{"formula": "gaseous TeClBr", "xc": "PBE0-D3(BJ)", "Te-Cl bond length (central atom to ligand) [Å]": 2.322, "Te-Br bond length (central atom to ligand) [Å]": 2.470, "intrinsic atomic orbital charge on the central Te [e]": 0.51, "QTAIM atomic charge q(Te) at the central atom [e]": 0.78}
{"formula": "gaseous TeCl⁻", "case": "singlet, anion of: tellurium monochloride", "xc": "ωB97X-D3(BJ)", "R_Te–Cl [Å]": 2.425}
{"formula": "gaseous TeCl(OiPr)⁺", "case": "doublet, cation of: chloro(isopropoxo)tellurium", "xc": "ωB97X-D3(BJ)", "remark": "the ion is at best metastable", "R_Te–Cl [Å]": 2.248, "R_Te–O [Å]": 1.853, "Cl–Te–O angle [°]": 102}